First-principles data

When gaseous TiEt4⁺ (doublet, rearranged, cation of: tetraethyltitanium) is calculated with ωB97X-D3(BJ), the charge on the Ti atom from Hirshfeld population analysis (HPA) is 0.45 e and the unpaired spin population on titanium from Hirshfeld analysis is 0.14.

When gaseous Ti(NMe2)3(OSiH3) (name: tris(dimethylamido)(siloxo)titanium) is calculated with ωB97X-D3(BJ), the charge on the Ti atom from Hirshfeld population analysis (HPA) is 0.55 e, the Hirshfeld fragment charge of each dimethylamide ligand is -0.08 e and the Hirshfeld charge on the siloxo ligand is -0.30 e.